crystal  space group  system  theory  remark  Seebeck coefficient at 300 K and a carrier concentration of 1e+18 cm⁻³ [uV/K]  Seebeck coefficient at 300 K and a carrier concentration of 1e+19 cm⁻³ [uV/K]  Seebeck coefficient at 300 K and a carrier concentration of 1e+20 cm⁻³ [uV/K]  Seebeck coefficient at 300 K and a carrier concentration of 1e+21 cm⁻³ [uV/K]
anorthite (CAS2)  P-1  positive charge carriers (holes)  r2SCAN+SOC  The holes are so heavy that they may hop rather than move in bands, which the calculation assumes  737  539  341  150